HSE06 gives an As vacancy near the heterointerface of In0.5Al0.5As grown pseudomorphically on In0.5Ga0.5As(001) (5.1 angstroms inside the In0.5Al0.5As from interface 1, at a site with 2 Al and 2 In bonds) (remark: one site in one model; one charge is only metastable; this method missed its lab check) a vertical charge transition level above the In0.5Ga0.5As VBM (charge +1 → 0) of 1.25 eV, an E(q = 0, geometry of q = +1) − E(q = 0, relaxed geometry) of 0.41 eV, a vertical charge transition level above the In0.5Ga0.5As VBM (charge 0 → +1) of 0.42 eV, an E(q = +1, geometry of q = 0) − E(q = +1, relaxed geometry) of 0.42 eV and a ΔQ = (Σ mi ΔR_i²)^½ between charge states +1 and 0 of 6.5 amu^½ Å.
LAK on r²SCAN geometries gives the nearest metal to an H on metal at an O vacancy holding one H (charge -1; with two electrons trapped on metals) in amorphous In-Ga-Zn-O (In:Ga:Zn = 5:1:6) (remark: such values missed their lab check, which had only other elements; a learned potential made the glass; most sites may ionize in a larger cell; some sites include a lasting rearrangement of the glass; most sites are probably less stable than at charge +1) a 8-site mean of the magnitude of C_Q = eQV_zz/h for In-115 where the atom in question is In of 248 MHz, a minimum magnitude of the ¹¹⁵In quadrupolar coupling constant C_Q over 8 In sites of 126 MHz, a max abs(C_Q) for ¹¹⁵In over 8 sites where that atom is In of 343 MHz and a 1σ dispersion in the magnitude of C_Q (e²qQ/h) for ¹¹⁵In over 8 indium sites of 81 MHz.
r²SCAN+rVV10 predicts that the band of the umbrella of CH3 bonded to Si (3 modes per cell) at the reacting site after the step O-H* + SiMe3(NMe2) → O-SiMe3* + HNMe2 on hydroxylated monoclinic ZrO2(001), with 7.5 bridging OH per nm² (1.1 nm² cell) (remark: such values missed their lab check in r2SCAN+rVV10; the product may have lower forms) has a minimum harmonic wavenumber among the band's modes of 1250 cm⁻¹, a harmonic frequency ω of the band's highest-frequency mode of 1264 cm⁻¹, a ν̃_harm (E ⊥ surface) of 1264 cm⁻¹ and an IR frequency in the harmonic approximation, with the E-field along the surface of 1253 cm⁻¹.
HSE06 + a hydrogenic model with r²SCAN's band mass predicts that a H interstitial defect (H_i) in inverse spinel SnZn2O4 in P4_122 (remark: a lower state may be missing; the host's gap may be too narrow) has a donor level (+/0) above Ev of 3.28 eV and a donor level (+/0) below Ec of 0.03 eV.
PBEsol ΔSCF on r²SCAN+rVV10 geometries predicts that a surface Hf atom (bonded to 6 O, and to N of the adsorbate; 1.8 Å below the adsorbate-free surface's top heavy atom; one of 2 alike) beside the adsorbed product of the step O-H* + Sn(NMe2)4 → O-Sn(NMe2)3* + HNMe2 on hydroxylated (-111) face of monoclinic-phase HfO2 bearing 2.3 terminal and 2.3 bridging OH groups per square nanometer (surface concentration Γ = 0.76 nm⁻²) (remark: its lab check passed, but had no case like this; the product may have lower forms; less sure, as electrons probably drifted into a level that the hole pulls down; less sure for a transition metal in a compound) has a Hf 4f7/2 binding energy shift relative to the substrate peak of 0.04 eV.
HSE06 on r²SCAN geometries gives a Zn atom (bonded to 4 O; 3.25 Å from the defect) at an O vacancy (charge 0; the missing O was bonded to 3 Ga; nearest metals Ga at 1.4 Å, Ga at 1.9 Å, Ga at 2.7 Å, Zn at 3.2 Å and Ga at 3.5 Å) in amorphous Ga-Zn mixed oxide with a molar Ga-to-Zn ratio of 2:1 (remark: such values missed their lab check; a learned potential made the glass) a QCC C_Q for Zn-67 of 13.3 MHz.
r²SCAN gives an O vacancy holding one H in amorphous Sn-Zn oxide (Sn:Zn = 1:1) (charge 0, with H bonded to Sn at 1.82 Å, Zn at 2.11 Å, and 2.77 Å from the nearest O) (remark: a learned potential made the glass) a net charge on H by Bader partitioning of -0.44 e.
r²SCAN on HSE06 geometries gives Ag on Mg's site in MgO in Fm-3m (charge +2, spin 1/2, about D4h symmetry, nucleus: O with 5 Mg at 2.11 to 2.13 Å and 1 Ag at 2.17 Å, 2.17 Å from the atom with the most spin, mean of 2 alike) (remark: in a test radical the isotropic part was over 25% off the all-electron value) a Fermi contact hyperfine coupling a_iso of ¹⁷O of -63.9 MHz and a ¹⁷O anisotropic HFCC A_aniso (A∥ = A_iso + 2A_aniso) of -39.1 MHz.
PBEsol gives randomly placed Sn atoms on Ir sites in Ir in Fm-3m (5.8 per 100 lattice sites) a typical Sn–Sn nearest-neighbor distance of 3.52 Å, a typical separation of Sn from its nearest Ir neighbour of 2.71 Å and a typical Ir–Ir nearest-neighbor distance of 2.68 Å.
r²SCAN + T-matrix and Boltzmann transport predicts that La at the Ga position (La_Ga) in wurtzite GaN in P6_3mc (orientation-averaged, 1E20 defects/cm3, defect charge +1 e, 1 unpaired e⁻, free-carrier scattering not included) (remark: this method missed its lab check on dopants that give free carriers; the defect's scattering is probably a little low; leaves out scattering by the defect's spin or reorientation; rough, as its electronic state depends on the k-points; sensitive to a small gap between the defect's levels) has a κL reduction at 300 K of 72 % and an increase in inverse thermal conductivity at 300 K of 11 m K/kW.
DD-r²SCAN gives a defect pair of La at the Al position and Ca at the Al position (La_Al–Ca_Al) in α-Al2O3 (most stable configuration of each charge state) (remark: the supercell may bias an open shell's anisotropy; not checked against measurements) a strain derivative of the formation energy in charge state 0 under tensile biaxial strain in the (001) plane of -1002 meV/%, a dE_f/dε for uniaxial stress ∥ [100] (ε > 0 in tension, q = 0, min. over orientations) of -410 meV/% and a dE_f/dε for uniaxial stress ∥ [100] (ε > 0 in tension, q = 0, max. over orientations) of -320 meV/%.
rev-vdW-DF2//r²SCAN+rVV10 predicts that a neutral Cd atom on Ga's site in GaAs(111)B-2×2 free of foreign adsorbates (slab model with a 1.66 nm² lateral cell) (remark: r2SCAN+rVV10 missed its lab check) has a segregation energy, 6th atomic layer → 2nd atomic layer (negative = favourable) of -0.13 eV and a segregation energy from layer 6 to layer 4, negative if favorable of -0.10 eV.
PBEsol ΔSCF on r²SCAN+rVV10 geometries predicts that a C atom (bonded to 3 C and N; C-C 1.52 to 1.53 Å, C-N 1.55 Å) of intact adsorbed SiH2(NHtBu)2 on unpassivated silicon (100) in the p(2×2) tilted-dimer structure (surface concentration Γ = 0.42 nm⁻²) (remark: its lab check passed, but had no case like this; at best metastable, as a reacted form is lower) has a C 1s BE (vs. E_vac of the adsorbate-free surface, one-point calibration to experiment) of 291.60 eV.
r²SCAN on r²SCAN+rVV10 geometries predicts that a surface N atom (bonded to 2 Si, and to Si of the adsorbate; 0.2 Å below the adsorbate-free surface's top heavy atom) beside reacted SiH2(NHtBu)2 (split into C8H19N2Si (on N and Si), H (on Si) and 2 × H (on N)) on adsorbate-free β-Si3N4(0001) (surface concentration Γ = 0.67 nm⁻²) (remark: the surface is metastable, as it has a lower form; other products may be lower) has a ground-state partial charge on N from Bader analysis of -2.25 e and a Q_Bader of N (final state, incl. core-hole charge) of -1.70 e.
HSE06 ΔSCF on r²SCAN+rVV10 geometries gives an O atom (bonded to O, and to As of the surface) of intact adsorbed O2 on bare (110) face of GaAs (surface concentration Γ = 0.74 nm⁻²) (remark: not checked against measurements; a bond of the surface opens; less sure, as electrons probably drifted into a level that the hole pulls down) an O 1s chemical shift referenced to the oxygen atom bonded to 2 H in the free H2O molecule of -3.10 eV.
ωB97M-V//ωB97X-D3(BJ) gives the gas-phase ligand-exchange reaction SiH2I2 + SiCl(CH3)3 → SiH2ClI + SiI(CH3)3 (remark: not checked against measurements) a ΔrH(298 K) of 2.1 kJ/mol, a Gibbs free energy of reaction at 100 °C and 1 bar of -0.2 kJ/mol, a Gibbs free energy of reaction at 200 °C and 1 bar of -1.0 kJ/mol, a Gibbs free energy of reaction at 300 °C and 1 bar of -1.7 kJ/mol and a Gibbs free energy of reaction at 400 °C and 1 bar of -2.5 kJ/mol.